| Formula | System | Method | Remark | log10(k_forward [s⁻¹]), ZPE included, at 125 °C | log10(k_forward [s⁻¹]), ZPE included, at 400 °C |
|---|---|---|---|---|---|
| •Si≡O3 defect near the SiO₂/Si(111) interface | 4.8 Å into the amorphous SiO2 from interface 2, total charge 0, reaction: Si• + H2 → Si-H + H | r2SCAN+rVV10 + transition-state theory with a kT/h prefactor | one path at one site in one model; the same calculation in HSE06 missed its lab check | 10.1 | 11.5 |